DFT results

Compound	System	Functional	Remark	⟨ICOHP⟩ of Br–Cu bonds, added Br bound to 1 Cu [eV]	Mean Br-Cu bond order (ICOBI) for added Br bonded to 1 Cu
clean (111) surface of Cu2O following HBr adsorption to a coverage of 4.8 molecules/nm²	1.24 nm² supercell	r2SCAN+rVV10	a rebuilt layer, which a real surface needn't reach; from a provisional projection	-3.04	0.51